First-principles data

Formula; Space group; Method; Absorptive part of the interband relative permittivity at 0.5 eV; Absorptive part of the interband relative permittivity at 0.75 eV; Absorptive part of the interband relative permittivity at 1 eV; Absorptive part of the interband relative permittivity at 1.25 eV; Absorptive part of the interband relative permittivity at 1.5 eV; Absorptive part of the interband relative permittivity at 2 eV
Ba₄CdIn intermetallic; P4/mmm; r2SCAN meta-GGA; 53; 32; 24; 18; 14; 8.4